| compound | symmetry | case | functional | remark | result |
|---|---|---|---|---|---|
| Ti2Al | I4/mmm | neutral Al vacancy (VAl), Ti-rich limit, 27-atom supercell | r2SCAN meta-GGA | - | formation energy E_f 1.1 eV |
| GaS | C2/m | nanosheet, 3L | DFT-LDA | - | harmonic average of the effective mass of holes over crystal directions 1.574 m_0 |
| InAsS4 | I-4 | Ru substituting for As, 1 in 5 | PET-OMat-S+D3(BJ) (machine-learned potential) | - | substitutional energy 0.6 eV |
| HgZn2Cd2STe4 | C2 | - | HSE06 hybrid DFT | - | calculated bandgap energy 1.4 eV |
| RbCaBrI2 | P2_1/m | - | DFT (PBEsol) | - | enthalpy of formation -1.9 eV atom⁻¹ |
| HfTiTe6 | P1 | - | rev-vdW-DF2 | - | calculated bandgap energy 0.0 eV |
| Cu3Si(0001) | P6_3/mmc | d_slab = 6.1 Å | HSEsol | doubtful: it includes the strain energy of another functional's geometry | specific surface energy 1.4 J/m^2 |
| Cu2CrSe4 | - | sheet | PBEsol+DMFT | - | highest long-lived on-site d-electron moment in the paramagnetic (PM) phase 0.000 μ_B; max. instantaneous d moment 1.863 μ_B |